Calculated properties

halite-type AlN with ytterbium replacing 8.33% of the host cations, stress-free, one quasi-random Al44Yb4N48 cell
functional: HSE06 on r2SCAN+rVV10 geometries
remark: the same calculation in r2SCAN+rVV10 missed its lab check
total energy difference with respect to the wurtzite phase: 313.1 meV per formula unit

AlN:Lu (4.17 cat%), layered hexagonal structure with the layers fixed flat, stress-free, one quasi-random Al46Lu2N48 cell
functional: LDA
remark: not checked against measurements
total energy difference with respect to the wurtzite phase: 173.0 meV per formula unit

Al₀.₆₇Sc₀.₃₃N, layered hexagonal, buckling suppressed by constraint, cation-site dopants Zn (4.17%) and Ti (4.17%), stress-free, one quasi-random Al28Sc16Ti2Zn2N48 cell
functional: r2SCAN+rVV10
remark: not checked against measurements
total energy difference with respect to the wurtzite phase: 51.4 meV per formula unit

rock salt AlN with B on 12.5% of the cation sites and Y on 12.5% of the cation sites, stress-free, one quasi-random Al36B6Y6N48 cell
functional: PBEsol
remark: the same calculation in r2SCAN+rVV10 missed its lab check
total energy difference with respect to the wurtzite phase: 234.1 meV per formula unit

zb-AlN supercell whose cation sublattice is 2.08% zinc and whose anion sublattice is 2.08% oxygen, stress-free, one quasi-random Al47ZnN47O cell
functional: LDA
remark: not checked against measurements
total energy difference with respect to the wurtzite phase: 43.3 meV per formula unit

rock-salt GaN co-doped with 16.7 at.% Mg and 16.7 at.% Ti (cation basis), stress-free, one quasi-random Ga32Mg8Ti8N48 cell
functional: PBEsol
remark: the same calculation in r2SCAN+rVV10 missed its lab check
total energy difference with respect to the wurtzite phase: 410.1 meV per formula unit

sphalerite-structure AlN:Er (16.7 at.% of cations), stress-free, one quasi-random Al40Er8N48 cell
functional: r2SCAN
remark: not checked against measurements
total energy difference with respect to the wurtzite phase: 78.4 meV per formula unit

layered hexagonal (held flat) AlN with Si on 6.25% of the cation sites and compensating vacancies on 2.08% of the cation sites, stress-free, one quasi-random Al44Si3N48 cell
functional: HSE06 on r2SCAN+rVV10 geometries
remark: not checked against measurements
total energy difference with respect to the wurtzite phase: 215.1 meV per formula unit

sphalerite-structure AlN:Sc (50 at.% of cations), stress-free, one quasi-random Al24Sc24N48 cell
functional: HSE06 on r2SCAN+rVV10 geometries
remark: not checked against measurements
total energy difference with respect to the wurtzite phase: 152.8 meV per formula unit

Al₀.₇₅Sc₀.₂₅N:Lu (8.33 cat%), layered hexagonal structure with the layers fixed flat, stress-free, one quasi-random Al32Sc12Lu4N48 cell
functional: PBEsol
remark: not checked against measurements
total energy difference with respect to the wurtzite phase: 71.6 meV per formula unit

halite-type AlN with lanthanum replacing 4.17% of the host cations, stress-free, one quasi-random Al46La2N48 cell
functional: LDA
remark: the same calculation in r2SCAN+rVV10 missed its lab check
total energy difference with respect to the wurtzite phase: 313.5 meV per formula unit

GaN:Sc (45.8 cat%), layered hexagonal structure with the layers fixed flat, stress-free, one quasi-random Ga26Sc22N48 cell
functional: LDA
remark: not checked against measurements
total energy difference with respect to the wurtzite phase: 87.1 meV per formula unit

halite-type ZnO with magnesium replacing 50% of the host cations, stress-free, one quasi-random Zn24Mg24O48 cell
functional: r2SCAN+rVV10
remark: this method missed its lab check
total energy difference with respect to the wurtzite phase: -53.8 meV per formula unit

zinc blende GaN with Ca on 12.5% of the cation sites and compensating vacancies on 4.17% of the N sites, stress-free, one quasi-random Ga42Ca6N46 cell
functional: HSE06 on r2SCAN+rVV10 geometries
remark: not checked against measurements
total energy difference with respect to the wurtzite phase: 43.1 meV per formula unit

zinc blende Zn0.67Mg0.33O with Na on 4.17% of the cation sites and compensating vacancies on 2.08% of the O sites, stress-free, one quasi-random Zn30Mg16Na2O47 cell
functional: r2SCAN
remark: not checked against measurements
total energy difference with respect to the wurtzite phase: 35.4 meV per formula unit

layered hexagonal (held flat) Ga0.75Sc0.25N with compensating vacancies on 4.17% of the cation sites and compensating vacancies on 4.17% of the N sites, stress-free, one quasi-random Ga34Sc12N46 cell
functional: HSE06 on r2SCAN+rVV10 geometries
remark: not checked against measurements
total energy difference with respect to the wurtzite phase: 287.2 meV per formula unit

layered hexagonal AlN (constrained planar) with 8.33% of the cations replaced by La in complete columns along the c axis, stress-free, Al44La4N48 cell
functional: r2SCAN+rVV10
remark: not checked against measurements
total energy difference with respect to the wurtzite phase: 298.8 meV per formula unit

halite-type Al₀.₇₅Sc₀.₂₅N with yttrium replacing 8.33% of the host cations, stress-free, one quasi-random Al32Sc12Y4N48 cell
functional: r2SCAN
remark: the same calculation in r2SCAN+rVV10 missed its lab check
total energy difference with respect to the wurtzite phase: 228.5 meV per formula unit

halite-type Al₀.₆₇Sc₀.₃₃N with indium replacing 8.33% of the host cations, stress-free, one quasi-random Al28Sc16In4N48 cell
functional: r2SCAN+rVV10
remark: this method missed its lab check
total energy difference with respect to the wurtzite phase: 147.8 meV per formula unit

sphalerite-structure GaN:Er (41.7 at.% of cations), stress-free, one quasi-random Ga28Er20N48 cell
functional: r2SCAN+rVV10
remark: not checked against measurements
total energy difference with respect to the wurtzite phase: 78.7 meV per formula unit

halite-type AlN with indium replacing 8.33% of the host cations, stress-free, one quasi-random Al44In4N48 cell
functional: HSE06 on r2SCAN+rVV10 geometries
remark: the same calculation in r2SCAN+rVV10 missed its lab check
total energy difference with respect to the wurtzite phase: 395.5 meV per formula unit

Al₀.₈₃Sc₀.₁₇N:Lu (12.5 cat%), layered hexagonal structure with the layers fixed flat, stress-free, one quasi-random Al34Sc8Lu6N48 cell
functional: HSE06 on r2SCAN+rVV10 geometries
remark: not checked against measurements
total energy difference with respect to the wurtzite phase: 124.1 meV per formula unit

rock-salt GaN co-doped with 12.5 at.% Zn and 12.5 at.% Si (cation basis), stress-free, one quasi-random Ga36Zn6Si6N48 cell
functional: r2SCAN
remark: the same calculation in r2SCAN+rVV10 missed its lab check
total energy difference with respect to the wurtzite phase: 879.8 meV per formula unit

layered hexagonal (held flat) GaN with Mg on 12.5% of the cation sites and compensating vacancies on 4.17% of the N sites, stress-free, one quasi-random Ga42Mg6N46 cell
functional: HSE06 on r2SCAN+rVV10 geometries
remark: not checked against measurements
total energy difference with respect to the wurtzite phase: 363.8 meV per formula unit